Calculated properties

At the HSE06 ΔSCF on r2SCAN+rVV10 geometries level, a Cl atom (bonded to Ge of the surface; one of 2 alike) of reacted Cl2 (split into 2 × Cl (on Ge)) on (2×1)-reconstructed Ge(100) surface with each dimer atom capped by one H (0.78 nm⁻² coverage) (remark: other products may be lower) shows a BE(Cl 2p3/2) relative to E_vac of the surface prior to adsorption (single-line experimental calibration) of 203.16 eV.